DFT results

[HSE06 on r²SCAN geometries] non-crystalline InGaZnO4, O atom (bonded to 1 In, 1 Ga and 2 Zn; to 2 In, 1 Ga and 1 Zn without the defect; 3.93 Å from the defect) at an O vacancy holding one H (charge +1; as H on metal; the missing O was bonded to 3 In; nearest metals In at 2.0 Å, In at 2.1 Å, In at 2.3 Å, Zn at 3.1 Å and In at 3.1 Å) (remark: such values missed their lab check; a learned potential made the glass): quadrupole coupling C_Q of ¹⁷O = -3.93 MHz
[r²SCAN with semicore states] a-InGaZnO (In:Ga:Zn = 1:4:1), O atom (bonded to 4 Ga at 1.93 to 2.16 Å), quenched structure 2, no defects (remark: such values missed their lab check; a learned potential made the glass): quadrupole coupling C_Q of ¹⁷O = -2.89 MHz
[LAK on r²SCAN geometries] a-Ga-Zn-O (cation ratio Ga:Zn = 1:1), O atom (bonded to 2 Ga and 1 Zn; 3.38 Å from the defect) at interstitial H (charge -1; as H on metal; nearest metals Zn at 1.7 Å, Zn at 1.9 Å, Ga at 2.4 Å, Ga at 3.2 Å and Zn at 3.3 Å) (remark: such values missed their lab check; a learned potential made the glass; usually not the lowest form at this charge): quadrupole coupling C_Q of ¹⁷O = 4.59 MHz
[HSE06 on r²SCAN geometries] a-InGaZnO (In:Ga:Zn = 5:1:6), O atom (bonded to 2 In and 1 Zn; to 2 In and 2 Zn without the defect; 2.22 Å from the defect) at an O vacancy (charge +2; the missing O was bonded to 4 In; nearest metals In at 1.8 Å, In at 2.2 Å, In at 2.2 Å, In at 2.8 Å and In at 3.6 Å) (remark: such values missed their lab check; a learned potential made the glass; includes a lasting rearrangement of the glass): quadrupole coupling C_Q of ¹⁷O = 5.14 MHz
[HSE06 on r²SCAN geometries] a-InGaZnO (In:Ga:Zn = 4:1:1), O atom (bonded to 2 In and 2 Zn; 3.26 Å from the defect) at an O vacancy (charge +2; the missing O was bonded to 3 In and 1 Ga; nearest metals Ga at 1.6 Å, In at 2.1 Å, In at 2.5 Å, In at 2.8 Å and In at 3.3 Å) (remark: such values missed their lab check; a learned potential made the glass): quadrupole coupling C_Q of ¹⁷O = -2.22 MHz
[HSE06 on r²SCAN geometries] non-crystalline Ga2O3, O atom (bonded to 3 Ga; 2.82 Å from the defect) at interstitial H (charge +1; as a hydroxyl; nearest metals Ga at 2.4 Å, Ga at 2.5 Å, Ga at 2.5 Å, Ga at 2.7 Å and Ga at 2.8 Å) (remark: such values missed their lab check; a learned potential made the glass): quadrupole coupling C_Q of ¹⁷O = 6.91 MHz
[r2SCAN meta-GGA] a-InGaZnO (In:Ga:Zn = 1:1:2), O atom (bonded to 2 In, 1 Ga and 1 Zn; to 2 In and 2 Zn without the defect; 3.55 Å from the defect) at interstitial H (charge -1; as a hydroxyl; nearest metals Zn at 2.4 Å, Zn at 2.5 Å, In at 2.7 Å, Zn at 2.8 Å and Zn at 3.3 Å) (remark: such values missed their lab check; a learned potential made the glass; metals trap two of the electrons, and in HSE06 such forms are almost never as stable as charge +1; includes a lasting rearrangement of the glass): quadrupole coupling C_Q of ¹⁷O = -0.98 MHz, field-gradient asymmetry η = 0.36
[LAK on r²SCAN geometries] non-crystalline In2O3, O atom (bonded to 4 In; 3.10 Å from the defect) at an O vacancy (charge 0; the missing O was bonded to 4 In; nearest metals In at 1.6 Å, In at 1.8 Å, In at 2.4 Å, In at 2.5 Å and In at 3.7 Å) (remark: such values missed their lab check; a learned potential made the glass): quadrupole coupling C_Q of ¹⁷O = -2.35 MHz